Calculated properties

Calculations on the gas-phase dissociative ionization e⁻ + GaH2(SiMe3) → GaH(SiMe3)⁺ + H + 2 e⁻ with r2SCAN-D4//ωB97X-D3(BJ) (remark: not checked against measurements) yield a 0 K thermochemical threshold energy of 9.17 eV. With HSE06-D3(BJ)//r2SCAN+rVV10, we obtain for the reaction Zr* + 4 F* + NH3(g) → Zr vacancy + ZrF4(NH3)(g) at a top Zr atom (originally bonded to 6 F) on β-ZrF₄ (100) surface (surface area of 1.54 nm² per cell) (remark: not checked against measurements) an energy of the overall reaction per atom removed of 2.10 eV. Calculations on an O atom (in ClMoO2; bonded to Mo, and to Ga of the surface; one of 2 alike) of the adsorbed product of the step MoO2Cl2 → MoO2Cl* + Cl* on bare (110) face of GaAs (adsorption density 0.74 nm⁻²) with r2SCAN on r2SCAN+rVV10 geometries (remark: the product may have lower forms; less sure, as electrons probably drifted into a level that the hole pulls down) yield a Bader charge of O with the core hole (hole charge included) of -0.65 e and a change in adsorbate Bader electron population from the ground state to the core-hole state (overestimates electron transfer) of 0.61. With r2SCAN-D4/SMD//B3LYP-D4, we obtain for Si–Ge bond cleavage in SiH₂F-GeH₃ (a cluster model of SiGe) by HF₂⁻ in aqueous solution (1 M etchant, 3 more waters treated explicitly, associative channel) (remark: this method missed its lab check) a Gibbs free energy of the product complex relative to the separated reactants at 25 °C of -99.9 kJ/mol. With r²SCAN, we obtain for an O atom (bonded to 1 In and 3 Zn; 2.67 Å from the defect) at an O vacancy holding one H (charge +1; as H on metal; the missing O was bonded to 2 In and 2 Zn; nearest metals In at 1.9 Å, Zn at 1.9 Å, In at 2.4 Å, Zn at 2.4 Å and Zn at 3.7 Å) in amorphous In-Ga-Zn-O (In:Ga:Zn = 2:1:3) (remark: such values missed their lab check; a learned potential made the glass) a C_Q(¹⁷O) of -1.79 MHz and an asymmetry ηQ of the quadrupole coupling tensor of 0.32. With HSE06 on r2SCAN geometries, we obtain for a Zn atom (bonded to 4 O at 1.95 to 2.07 Å) in amorphous In-Zn oxide (In:Zn = 1:1) (defect-free, quenched sample 2) (remark: such values missed their lab check; a learned potential made the glass; the sign means little, as η is near 1) a ⁶⁷Zn quadrupole coupling constant (C_Q) of 17.5 MHz. With HSE06-D3(BJ)//r2SCAN+rVV10, we obtain for the reaction [C6H6N]* + MoCl5 → Cl* + [C6H6N]MoCl4 at a full inhibitor layer of aniline (bound by aniline + OH* → C6H6N* + H2O; 4.2 per nm²) on Cu2O(100) with 5.6 bridging OH per nm² (a model of copper's native oxide) (1.43 nm² cell) (remark: not checked against measurements; a surface atom is drawn up, over an unknown barrier; other bonds change too) an energy of the separated products relative to the separated reactants of 0.48 eV. With HSE06, we obtain for the complex formed by a N-site vacancy and substitutional Fe on the Ga site in gallium nitride GaN (charge +1, spin 5/2, about Cs symmetry, nucleus: Ga with 4 N at 1.94 to 1.95 Å, 3.19 Å from the atom with the most spin, mean of 2 alike) (remark: the isotropic part lacks core polarization) a principal value of A(⁶⁹Ga) closest to zero of 6.52 MHz, an intermediate-magnitude principal value of the ⁶⁹Ga hyperfine tensor of 7.21 MHz and a principal value of A(⁶⁹Ga) with the greatest magnitude of 10.6 MHz. Calculations on bis(cyclopentadienyl)dimethylhafnium adsorbed on a full inhibitor layer of butanal (bound by butanal → C4H8O*; 0.9 per nm²) on amorphous Si₃N₄ surface with 4.3 NH₂ nm⁻² and 4.3 NH nm⁻² (A = 1.16 nm² per cell) with transition-state theory on ωB97M-V//r2SCAN+rVV10 (remark: not checked against measurements; one patch of a glass that a learned potential made; the slab has a lower form; with estimated vibrations) yield a kB T² d ln k_des/dT for molecular desorption at 250 °C of 0.89 eV, a log10 of the first-order rate constant for molecular desorption in s⁻¹ at 150 °C of 7.1, a log10 of the first-order rate constant for molecular desorption in s⁻¹ at 250 °C of 9.2 and a log10 of the first-order rate constant for molecular desorption in s⁻¹ at 350 °C of 10.6. Calculations on the etch step (*Si)2(*SiCl)GeCl + HCl(g) → (*Si)2GeCl2 + *SiHCl (HCl breaking the Ge-Si dimer bond) on Si₀.₅Ge₀.₅(100)-(2×1) with one Cl per dimer atom (Ge site, starting bonds (Å): Cl 2.16, Si 2.40, Si 2.41, Si 2.46, cell 1.22 nm²) with r2SCAN+rVV10 (remark: not checked against measurements; one random arrangement of the alloy) yield an adsorption energy of the reactant in the initial state, negative when bound of -0.16 eV and an E(product) − E(separated reactants) of 0.16 eV. With TASK, we obtain for a V_O complex with 2 N replacing 2 neighboring O, near the a-Al₂O₃/a-InGaZnO₄ interface (at a depth of 6.4 Å in amorphous InGaZnO₄ from interface 1) (remark: one site in one model; the glass itself may hold the carrier; includes a wider rearrangement of the stack; an unsure charge correction; the same calculation in HSE06 missed its lab check) a thermodynamic charge-state transition energy (+3/0) measured from the valence band top of amorphous InGaZnO₄ of 0.53 eV. With HISS, we obtain for an O vacancy near the interface of amorphous ZrO2 on amorphous SiO2 (0.3 Å into the amorphous ZrO2 from interface 1, at a site bonded to 1 Si + 1 Zr) (remark: one site in one model; a lower structure may be missing; the same calculation in HSE06 missed its lab check) a thermodynamic charge-state transition energy (+2/0) measured from the valence band top of amorphous ZrO₂ of 3.85 eV. With r2SCAN+rVV10 with HSE06 band edges, we obtain for the Cl interstitial in gallium antimonide GaSb (growth conditions chosen to minimise the dopant's formation energy, Cl chemical potential -1.68 eV referenced to the element) (remark: an unsure finite-size correction; a lower state may be missing; not converged with the cell's size; not checked against measurements) a formation energy (charge +1, Fermi level at VBM) of 2.03 eV and an E_form (EF at midgap) of 2.47 eV. With HISS, we obtain for O_i in a-Ga₂O₃ (where at net charge 0 the defect is a peroxide dumbbell, its two O ends bound to Ga at 1.89/2.02 Å and 1.88/2.05 Å respectively) (remark: a learned potential made the glass; not checked against measurements, and a related check on crystals missed; a single hole may be bound too weakly; one site in one model) a correlation energy U including structural relaxation of -1.15 eV. With r²SCAN, we obtain for substitutional Sb on the N site in aluminum nitride AlN (minimum-energy configuration at every charge state) (remark: not checked against measurements) an Ω_rel for q = +2 with EF at the valence-band maximum of 21.9 Å³, a relaxation volume of the defect with charge +2, electron chemical potential at the CBM of 35.4 Å³, a formation energy shift per percent of tensile biaxial (001) strain, q = +2, at EF = EV of -300 meV/%, a strain derivative of the defect formation energy for uniaxial stress along [100] (tensile strain positive), charge state +2, EF at the VBM, minimum over defect orientations of -130 meV/% and an upper limit over orientations of the formation energy vs. tensile strain slope, uniaxial stress along [100], charge +2, Fermi energy at the valence band edge of -60 meV/%. Calculations on the solution-phase reaction H₂O₂ + SiH(GeH₃)(SiH₃)₂ → H₂O + SiH(SiH₃)₂(OGeH₃) (solvent: water) (1 M undissociated species in pure water, implicit solvent only) with LC-ωPBE-D3(BJ)/SMD//B3LYP-D4 (remark: checked against only a few measurements) yield a reaction Gibbs energy ΔrG at 25 °C of -397.6 kJ/mol. Calculations on Hf₀.₅Zr₀.₅O₂ (polar orthorhombic Pca2₁) doped with Be on 6.25% of the cation sublattice and charge-balanced by vacancies on 3.12% of O sites (zero stress, one Hf₁₅Zr₁₅Be₂O₆₂ special quasirandom structure (SQS)) with r2SCAN+rVV10 yield an average Z*_Born(Be) of 2.01 e, an average Z*_Born(Hf) of 5.17 e, an average Z*_Born(Zr) of 5.27 e and an average Z*_Born(O) of -2.59 e. Calculations on the reaction NiCl₂(NH₃)⁺(g) → NiCl₂(g) + NH₃⁺(g) with ωB97M-V//ωB97X-D3(BJ) (remark: not checked against measurements; a ground state's spin is unsure; spin-contaminated) yield a ΔE of dissociation at 0 K of 1.42 eV. Calculations on a Ga atom (bonded to 5 O; 2.93 Å from the defect) at interstitial H (charge -1; as a hydroxyl; nearest metals Ga at 2.3 Å, Ga at 2.5 Å, In at 2.7 Å, Ga at 2.9 Å and In at 3.1 Å) in amorphous In-Ga oxide (In:Ga = 1:2) with r²SCAN (remark: not checked against measurements; a learned potential made the glass; metals trap two of the electrons, and in HSE06 such forms are almost never as stable as charge +1; without the cell's charged background, about 0.2 eV higher per unit of positive charge; with the core hole its sign may differ) yield a Ga 1s BE shift (initial state only) vs. mean Ga BE of the defect-free film of -0.31 eV and a Ga 1s BE shift (initial state only, same atom, defective minus pristine) of 0.00 eV. Calculations on gaseous HCN (name: hydrogen cyanide) with binary-encounter-Bethe (BEB) theory on Hartree-Fock orbitals with an ωB97M-V threshold (remark: not checked against measurements) yield an electron energy at the ionization cross section maximum of 84 eV. Calculations on the breakup of surface-bound Ta(CH₃O)₂N into surface-bound Ta(CH₃O)₂ and N fragments on (101̄1)-oriented, N-terminated epsilon-phase TaN with rev-vdW-DF2 (remark: this method puts whole depositions too far uphill) yield a surface reaction energy ΔE, each adsorbate in its own cell of 1.08 eV. With r2SCAN+rVV10//rev-vdW-DF2, we obtain for the bond scission of adsorbed CH₂CHCCH₂ that gives CH₂CHCCH* and H* on molybdenum (110) (remark: not checked against measurements) a surface reaction energy ΔE, each adsorbate in its own cell of -0.81 eV. With r²SCAN, we obtain for an O atom (bonded to 3 Ga; 3.14 Å from the defect) at an O vacancy holding one H (charge -1; as H on metal; the missing O was bonded to 2 In and 1 Zn; nearest metals In at 1.8 Å, In at 1.8 Å, Zn at 2.0 Å, Ga at 3.0 Å and Ga at 3.4 Å) in amorphous InGaZnO₄ quenched at 3 K/ps (remark: such values missed their lab check; a learned potential made the glass; metals trap two of the electrons, and in HSE06 such forms are almost never as stable as charge +1) a C_Q(¹⁷O) of 6.24 MHz and an asymmetry ηQ of the quadrupole coupling tensor of 0.63. Calculations on HfO₂ (polar orthorhombic Pca2₁) doped with Ca on 3.12% of the cation sublattice and charge-balanced by vacancies on 1.56% of O sites (ε = -1% (biaxial), (111) film, Hf₃₁CaO₆₃ SQS supercell, uniform P reversal, oxygen moving across the cation planes via a Pbcm structure) with LDA (remark: not checked against measurements) yield an energy barrier to polarisation reversal, ΔEb of 156.2 meV per formula unit, an energy of the polarization-reversed state with respect to the starting state, for a fixed dopant arrangement of 0.1 meV per formula unit and a spontaneous polarization Ps (half the switched charge along c) of 65.3 μC/cm².